Simulation summary

Q: What does r2SCAN+D4 give for trigonal Hg3SiSe2F6 [P-3m1]?
A: The magnetic moment is 0.00 Bohr magnetons per atom.

Task: estimate the r2SCAN+rVV10 result for trigonal CrO3 [P3121].
Answer: magnetic moment 0.00 Bohr magnetons per atom

Task: estimate the DFT-r2SCAN result for cubic Mg3Ag [Fm-3m].
Answer: magnetic moment 0.00 Bohr magnetons per atom

Task: estimate the DFT-r2SCAN result for monoclinic Y4OsBr4 [C2/c].
Answer: magnetic moment 0.00 Bohr magnetons per atom